| compound | space group | functional | result |
|---|---|---|---|
| tetragonal Cu6ZrSi2 | No. 123 | r2SCAN meta-GGA | Si–Si nearest-neighbor distance 2.30 Å; dNN(Cu–Si) 2.31 Å; Cu–Cu nearest-neighbor distance 2.53 Å; dNN(Zr–Si) 2.88 Å |
| LiTi2I6 | P-1 | r2SCAN+U+rVV10 | density-of-states mass md* for holes 8.8 m_0; effective density of states in the valence band at room temperature 6.6e+20 cm⁻³; VB1–VB2 splitting in the spin channel of the VBM 0.04 eV |
| tetragonal Ga4In3Ba2Ge | No. 115 | r2SCAN meta-GGA | λ_dip (reflectance) 540 nm; R at the reflectance dip 58 % |
| LiTlHPO3 | C2 | HSE06 hybrid DFT | computed minimum direct band gap 5.28 eV; computed Eg (with SOC) 4.79 eV; computed direct band gap with SOC 4.89 eV |